Simulation summary

crystal & case & method & remark & one-sigma scatter of initial-state 1s BE shifts among Zn atoms [eV] & lowest Zn 1s binding energy relative to the mean over Zn atoms (initial state) [eV] & largest positive deviation of the initial-state Zn 1s core-electron binding energy (CEBE) from its mean over the atoms [eV] \\
\hline
amorphous InGaZnO4 (cooled at 270 K/ps) & 24 Zn atoms, defect-free, quenched sample 8 & r²SCAN & not checked against measurements; a learned potential made the glass & 0.29 & -0.72 & 0.54 \\